First-principles data

PBEsol + harmonic transition-state theory on rescaled r2SCAN geometries and vibrations gives interstitial argon (Arᵢ) diffusion in Ni₂Al₃ (space group P-3m1) (fastest in-plane direction within (001), 1 bar Ar, dilute limit, no compound formation) (remark: not checked against measurements; one saddle of the network is mostly a move of host atoms, with an assumed prefactor; reaching this path from the most stable site may cost more) a base-10 logarithm of the permeability in atoms per meter per second at 100 °C of -82.0, a base-10 logarithm of the permeability in atoms per meter per second at 400 °C of -38.6 and a base-10 logarithm of the permeability in atoms per meter per second at 800 °C of -18.5.

r2SCAN on HSE06 geometries predicts that carbon substituting for oxygen paired with fluorine substituting for oxygen (CO–FO) in baddeleyite (ZrO₂) (charge 0, spin 1/2, on the O site with 4 Zr at a mean 2.21 Å and the O site with 3 Zr at a mean 2.09 Å, about C1 symmetry, nucleus: Zr with 5 O at 2.03 to 2.30 Å, 1 C at 2.20 Å and 1 F at 2.35 Å, 2.2 Å from the atom with the most spin) (remark: this charge is never the stable one; the isotropic part is numerically unsure by about 3 MHz; the isotropic part lacks core polarization; in a test radical the isotropic part was over 25% off the all-electron value) has an isotropic hyperfine parameter a for zirconium-91 of -24.7 MHz.